PBE predicts that calcium selenate (space group I4₁/a) has a computed smallest direct gap of 2.937 eV.